DFT results

According to TASK, Si on C's site near the interface of SiO2 on 4H-SiC(1-100) (2.1 Å into the 4H-SiC from interface 2, at a site bonded to 4 Si) (remark: one site in one model; one charge is only metastable; includes a wider rearrangement of the stack; its rebonding leaves an atom further out short of a bond; not converged with the cell's size; its depth differs with its charge; the same calculation in HSE06 missed its lab check) has a trap energy ET − EV for the +4/+3 transition, with EV of 4H-SiC of -0.25 eV and a trap energy ET − EV for the +4/+2 transition, with EV of 4H-SiC of -0.36 eV.